Calculated properties

| formula | space group | case | method | result |
|---|---|---|---|---|
| Al3BP3Sb | Amm2, orthorhombic | - | PBEsol | formation enthalpy -0.27 eV atom⁻¹ |
| Cr6FeCoB4 | Amm2, orthorhombic | +0.8% biaxial strain in the (001) plane | r²SCAN | average DOS within approximately ±0.4 eV of the Fermi level 0.717 states/eV per atom; elastic strain energy 2.146 meV atom⁻¹; average of the two in-plane principal stresses (tension taken as positive) 4.945 GPa |
| CaSr3Pd | I4mm, tetragonal | - | PBEsol | incompressibility 18 GPa |
| hydrogen chloride (HCl) | Pnma, orthorhombic | at 1.5 GPa | r2SCAN+rVV10 | computed minimum direct band gap 6.249 eV |